{"compound": "Pd2 Pr1 Sb2", "space_group": "I4/mmm", "method": "MACE-MPA-0 (machine-learned potential)", "second-order elastic constant C44 [GPa]": 20.54, "Poisson's ratio νH in the Hill approximation": 0.372, "aggregate compressional wave velocity VP [km/s]": 3.575, "shear sound speed (polycrystalline) [km/s]": 1.615, "θD from the mean sound velocity [K]": 190.6}
{"compound": "O4 Sr1 Zn3", "space_group": "R-3m", "method": "rigid-ion Morse (force field)", "second-order elastic constant C44 [GPa]": 84.63}